DFT results

- Ba2Si3O8 in P2_1: LDA conduction-band effective mass 0.45 m_e
- Ti4O5 in I4/m, -1% biaxial strain in the (001) plane: GFN1-xTB (tight binding) cell volume per atom 9.9 A^3/atom
- In3Al2N4As in Imm2: PET-OMat-S (machine-learned potential) lowest zone-center optical phonon frequency (negative if imaginary) 57.38 cm^-1
- S in P2_1/c, ε_biax = +2% in the (010) plane: r2SCAN+D3(BJ) first-shell S bond distance (max.) 2.202 Å